First-principles data

We ran TASK on the oxygen vacancy with added NH near the interface of amorphous HfO2 on monolayer WS2 (1.1 Å deep in a-HfO2, measured from interface 1) (remark: one site in one model; a metastable level in HSE06; the glass itself may hold the carrier; the same calculation in HSE06 missed its lab check) and found that its +1/0 transition energy above the valence-band top of single-layer WS2 is 0.30 eV.